First-principles data

formula; symmetry; case; theory; remark; result
nickel monoaluminide; #221; step running along the [1-10] direction on the (110) facet, unreconstructed single-layer step, vicinal (4 4 -1) surface, terrace width 11.4 Å, most stable edge termination in PBEsol at mid-range chemical potentials, lowest-coordinated atom 7-fold Al, excess of 0.5 Al atoms per period relative to bulk plus terraces, for the 11-fold coordinated Ni atom (cutoff 2.98 Å); GGA-PBEsol; -; "outward displacement from the bulk site (normal to the vicinal surface) -0.01 Å; mean change in its bond lengths from the bulk -0.4 %; centre of its occupied d states (relative to the Fermi level) -2.17 eV"
RuAl; Pm-3m; (111) surface, 15.5 Å slab, relaxed in the 1×1 cell, cut between atomic planes 0.86 Å apart, with Ru outermost on one side and Al on the other, on the side cut with Ru outermost, for the Ru atom 1.42 Å below the outermost atom; r²SCAN; r2SCAN probably overstates the clean faces' magnetism; "outward displacement from the bulk site 0.13 Å; lateral displacement from the bulk site 0.00 Å; Bader charge -1.49 e; shortest Ru-Al distance 2.53 Å; atomic magnetic moment 0.68 μB"
nickel disilicide; -; loosely packed step along the [11-2] direction on the (111) facet, fluorite structure, unreconstructed, full Si-Ni-Si trilayer termination, single-layer step on vicinal (132), terrace width 7.6 Å, second most stable edge in PBEsol at midpoint chemical potentials, lowest-coordinated edge atom 5-fold Si, 1 excess Si per period relative to bulk and terraces, for the 7-fold coordinated Si atom (2.80 Å cutoff); GGA-PBEsol; -; "outward displacement from the bulk site (normal to the vicinal surface) -0.01 Å; mean change in its bond lengths from the bulk -0.6 %"
cobalt disilicide; -; A-type step on the (111) surface, fluorite phase, 5-coordinate Si atom (bond cutoff 2.76 Å) on the unreconstructed (335) vicinal surface, steps one trilayer high, 11.9 Å wide terraces capped by a full Si–Co–Si trilayer, edge termination favoured by PBEsol at midpoint chemical potentials, Si-rich by 1 atom per repeat compared with crystal and terraces, with minimum coordination 5 at Si; GGA-PBEsol; -; "outward displacement from the bulk site (normal to the vicinal surface) -0.19 Å; mean change in its bond lengths from the bulk -3.4 %"
copper; #225; step running along the [001] direction on the (110) facet, Cu atom coordinated by 11 atoms within 3.03 Å, non-reconstructed (210) vicinal with single-height steps separating terraces of width 3.8 Å; GGA-PBEsol; -; "outward displacement from the bulk site (normal to the vicinal surface) 0.04 Å; mean change in its bond lengths from the bulk -0.4 %; centre of its occupied d states (relative to the Fermi level) -2.82 eV"
tungsten disilicide; #139; (101) slab, C11b-type, slab thickness 17.8 Å, 1×1 surface cell, atoms relaxed, interplanar spacing at the cut 0.98 Å, Si termination on both faces, Si site at depth 1.83 Å from the outermost atom; r²SCAN; -; "outward displacement from the bulk site 0.05 Å; lateral displacement from the bulk site 0.04 Å; Bader charge -0.07 e; shortest Si-Si distance 2.523 Å"